We ran r2SCAN+U on Rb$_{3}$Li$_{2}$PuBr$_{9}$ (rubidium lithium plutonium bromide) (space group P-3m1) and found that its sizes of spin moments (with spin-orbit coupling, Pu) is 3.82 μB.
We ran r2SCAN+U on CeAmZr$_{2}$O$_{7}$ (cerium americium zirconium oxide) (space group Imma) and found that its sizes of spin moments (with spin-orbit coupling, Ce) is 0.92 μB, its sizes of spin moments (with spin-orbit coupling, Am) is 5.25 μB and its net spin moment (with spin-orbit coupling) is 6.84 μB per formula unit.
We ran DFT (r2SCAN) on the Mn-Ni-Sn compound Mn$_{2}$Ni$_{5}$Sn (space group Pbam) and found that its sizes of spin moments (with spin-orbit coupling, Mn) is 3.65 μB and its net spin moment (with spin-orbit coupling) is 10.35 μB per formula unit.
We ran DFT (r2SCAN) on Fe2Pt (space group I41/amd) and found that its sizes of spin moments (with spin-orbit coupling, Fe) is 3.11 μB, its sizes of spin moments (with spin-orbit coupling, Pt) is 0.38 μB and its net spin moment (with spin-orbit coupling) is 6.34 μB per formula unit.
We ran r2SCAN+U+rVV10 on TlAgCo$_{2}$Cl$_{6}$ (thallium silver cobalt chloride) (space group C2/c) and found that its sizes of spin moments (with spin-orbit coupling, Co) is 2.56 μB.
When CsIn2PuI6 (space group P1) is calculated with r2SCAN+rVV10, the sizes of spin moments (with spin-orbit coupling, Pu) is 4.77 μB.
We ran DFT (r2SCAN) on Am$_{4}$Al$_{6}$O$_{12}$Se (space group I-43m) and found that its sizes of spin moments (with spin-orbit coupling, Am) is 5.94 μB.
We ran DFT (r2SCAN) on the V-Co-Pt compound V$_{2}$CoPt (space group P4/mmm) and found that its sizes of spin moments (with spin-orbit coupling, Co) is 1.13 μB and its net spin moment (with spin-orbit coupling) is 0.00 μB per formula unit.
We ran r2SCAN+U on Rb$_{3}$Y$_{3}$NpO$_{8}$ (rubidium yttrium neptunium oxide) (space group R-3m) and found that its sizes of spin moments (with spin-orbit coupling, Np) is 2.47 μB and its net spin moment (with spin-orbit coupling) is 2.86 μB per formula unit.
When K$_{2}$ScPuO$_{6}$ (potassium scandium plutonium oxide) (space group Fm-3m) is calculated with DFT (r2SCAN), the sizes of spin moments (with spin-orbit coupling, Pu) is 1.07 μB.
When WMgEuSrO$_{6}$ (space group F-43m) is calculated with DFT (r2SCAN), the sizes of spin moments (with spin-orbit coupling, Eu) is 6.72 μB and the net spin moment (with spin-orbit coupling) is 6.97 μB per formula unit.
We ran r2SCAN+U on TlPbPuBr$_{6}$ (thallium lead plutonium bromide) (space group P-31c) and found that its sizes of spin moments (with spin-orbit coupling, Pu) is 4.65 μB and its net spin moment (with spin-orbit coupling) is 4.86 μB per formula unit.
We ran DFT (r2SCAN) on TaCrFe4 (space group No. 164) and found that its sizes of spin moments (with spin-orbit coupling, Ta) is 0.29 μB, its sizes of spin moments (with spin-orbit coupling, Cr) is 3.46 μB and its net spin moment (with spin-orbit coupling) is 5.30 μB per formula unit.
We ran r2SCAN+U+rVV10 on K$_{2}$MnI$_{5}$ (potassium manganese iodide) (space group I4mm) and found that its sizes of spin moments (with spin-orbit coupling, Mn) is 4.29 μB and its net spin moment (with spin-orbit coupling) is 4.05 μB per formula unit.
When KNaNp$_{2}$Br$_{8}$ (potassium sodium neptunium bromide) (space group P-1) is calculated with r2SCAN+U, the sizes of spin moments (with spin-orbit coupling, Np) is 3.63 μB and the net spin moment (with spin-orbit coupling) is 7.76 μB per formula unit.
We ran r2SCAN+rVV10 on CsPu$_{2}$Cl$_{7}$ (cesium plutonium chloride) (space group Cmmm) and found that its sizes of spin moments (with spin-orbit coupling, Pu) is 4.53 μB.